First-principles data

IrNi₅ (#8), (010) surface, 6.4 Å thin film by GGA-PBEsol -> specific surface energy 2.7 J m-2